Computed values

Compound	Space group	Case	Method	Remark	Result
2×1-reconstructed Si(100) with both atoms of each dimer terminated by one H apiece	-	reaction butanal → C4H8O(H)* (in which the surface's Si-H bond parts, with what it took from the surface in brackets), 1.18 nm² supercell	optB88-vdW//r2SCAN+rVV10	r2SCAN+rVV10 missed its lab check on barriers	activation barrier from the adsorbed state 1.20 eV; apparent barrier (transition state vs. separated reactants) 0.74 eV
peroxo species hosting self-trapped holes (charge state +2) in amorphous In-Ga-Zn-O (cation composition 5:1:3)	-	in a few-Å radius around an O site at the VB edge, original nearest neighbors Zn 2.00 Å, In 2.09 Å, In 2.14 Å	HSE06 (relaxed in HSE06)	a learned potential made the glass; not checked against measurements, and a related check on crystals missed; one site in one model	U_eff -0.62 eV
pair of neutral C and Tc atoms in vacuum	-	pair energy minus the sum of the isolated-atom energies, lowest state found	scalar-relativistic MP2	not checked against measurements	E_int at R = 0.15 Å 8533.9 eV; E_int at R = 0.2 Å 5022.4 eV; E_int at R = 0.25 Å 3220.1 eV; E_int at R = 0.3 Å 2122.1 eV; E_int at R = 0.35 Å 1441.6 eV; E_int at R = 0.4 Å 1010.8 eV
aqueous cleavage of the Si-O bond of Si(OH)2(O⁻)-OSiH3 (a cluster model of SiO2 in an alkali) by HF	-	with 3 extra explicit water molecules and 1 M etchant, via an associative route	ωB97M-V/C-PCM//B3LYP-D4	this method missed its lab check	G(reactant complex) − G(separated reactants) at 25 °C -66.1 kJ/mol; Gibbs free energy of the first transition state (Si-F bond formation) relative to the separated reactants at 25 °C -40.7 kJ/mol; ΔG(INT) vs. separated reactants (adduct, 25 °C) -54.2 kJ/mol; Gibbs energy at 25 °C of the second transition state, where the silicon–oxygen bond breaks, referenced to infinitely separated reactants -17.7 kJ/mol; G(product complex) − G(separated reactants) at 25 °C -54.6 kJ/mol
barium-doped ZrO2, antipolar orthorhombic phase (Pbca), 3.12% of cation sites doped, 1.56% of oxygen sites vacant as compensation	-	polar-phase (111) in-plane lattice, ε∥ = +2%, this phase in its lowest-energy epitaxial orientation, single quasirandom Zr31BaO63 supercell	r2SCAN+rVV10	not checked against measurements	pseudocubic short-axis length 5.099 Å; intermediate edge length of the pseudocubic cell 5.154 Å; length of the longest pseudocubic cell edge 5.329 Å
4H-SiC	No. 186	(As_Si–H_i) defect complex, 4H polytype, charge +1, spin 1/2, on the quasi-cubic site of Si, about Cs symmetry, nucleus: Si with 4 C at 1.87 to 1.88 Å and 1 H at 2.10 Å, 3.23 Å from the atom with the most spin, mean of 2 alike	HSE	this charge is never the stable one	atomic spin population (Voronoi partitioning) 0.010 electrons; PAW-sphere s spin population of the atom 0.004 electrons; atomic p spin population ρp (PAW sphere) 0.003 electrons; integrated d spin density inside the atomic PAW sphere 0.001 electrons
V_O near the interface of orthorhombic Hf0.5Zr0.5O2 with its (100) face on amorphous SiO2	-	1.8 Å into the orthorhombic Hf0.5Zr0.5O2 from interface 1, total charge +1, reaction: H in the O vacancy → the vacancy + H on a nearby anion	r2SCAN + harmonic transition-state theory	one path at one site in one model; only H's modes are counted; no tunnelling; not checked against measurements	KIE (kH/kD) of the forward reaction at 125 °C 1.2; KIE (kH/kD) of the forward reaction at 400 °C 1.3; KIE (kH/kD) of the reverse reaction at 125 °C 3.6; KIE (kH/kD) of the reverse reaction at 400 °C 2.4
amorphous Al2O3 surface with F at an areal density of 7.2 atoms/nm²	-	surface O atom (bonded to 3 Al; 3.7 Å below the adsorbate-free surface's top heavy atom) beside intact adsorbed AlEt3, adsorbed at a surface density of 0.90 × 10¹⁴ per cm²	r2SCAN+rVV10	one small patch, and a learned potential made the glass; the surface is metastable, as it has a lower form; partly dissociated, with a bond stretched by over 18%; a bond of the surface opens	smallest bond length d(O–Al) 1.78 Å; longest O–Al bond length 1.86 Å
CHNH* dissociation into CH* and NH* on the Al/Rh-terminated RhAl(110) surface	-	-	harmonic transition-state theory on rev-vdW-DF2	this method missed its lab check on barriers	200 °C forward rate constant, log10(k/s⁻¹) -1.2; 300 °C forward rate constant, log10(k/s⁻¹) 1.3; 400 °C forward rate constant, log10(k/s⁻¹) 3.1; lg(k_rev/s⁻¹) at 300 °C, site-normalised, unit coverages 2.6
gas-phase dissociative ionization e⁻ + Ga(iPr)2 → Ga(iPr)⁺ + iPr + 2 e⁻	-	-	B2GP-PLYP-D3(BJ)//ωB97X-D3(BJ)	not checked against measurements	thermochemical threshold Eth(0 K) 8.09 eV
single N-for-O substitution in an amorphous InGaZnO4 model obtained by cooling at 3 K ps⁻¹	-	O site, original bond lengths 1.87 Å (Ga), 2.06 Å (Zn), 2.12 Å (In)	r²SCAN	a learned potential made the glass; not checked against measurements, and a related check on crystals missed; a single hole may be bound too weakly; one site in one model	U_eff -0.03 eV
pristine Co(0001)	-	MoO2Cl2 adsorbed on a full inhibitor layer of butanethiol (bound by BuSH → C4H9S* + ½ H2; 6.1 per nm²), less one molecule per cell,, 1.47 nm² supercell	transition-state theory on r2SCAN+rVV10	not checked against measurements; with estimated vibrations	Arrhenius Ea for molecular desorption at 400 °C 1.98 eV; log10 of the prefactor of molecular desorption in s⁻¹ at 400 °C 17.2; base-10 logarithm of the rate constant for desorption of the intact molecule in s⁻¹ at 250 °C -1.9; base-10 logarithm of the rate constant for desorption of the intact molecule in s⁻¹ at 400 °C 2.4; base-10 logarithm of the rate constant for desorption of the intact molecule in s⁻¹ at 550 °C 5.1
reaction CH3C(O)CHO* + O* → CH3C(O)CO* + OH* on the Cu(111) surface	-	-	r2SCAN+rVV10//rev-vdW-DF2	the same calculation in rev-vdW-DF2 missed its lab check	reaction barrier referenced to the separately adsorbed reactants 1.33 eV
the gas-phase dissociation CF3CHFCHF2 → CF3CHF + CHF2	-	parent molecule: 1,1,1,2,3,3-hexafluoropropane	r2SCAN-D4//ωB97X-D3(BJ)	not checked against measurements	dissociation energy at 0 K 3.53 eV
GaN	-	Au_Ga, net magnetization 2 μB (q = 0), 1 μB (q = -1)	r²SCAN	such values missed their lab check	emission FWHM at 0 K for electron capture in charge state 0 0.31 eV; emission FWHM at 0 K for hole capture in charge state -1 0.31 eV
P42/nmc tetragonal ZrO2 containing 3.12% silicon on the metal sites	-	σ = 0, single SQS configuration, Zr31SiO64	GGA-PBEsol	not checked against measurements	calculated energy gap (counting any defect levels) 3.99 eV